According to PBE, Mg6As2BiSb (Fmm2) has a formation energy of -0.41 eV/atom. According to PBE+D3(BJ), Hf3SSe5 (Cm) has a formation energy of -1.39 eV/atom.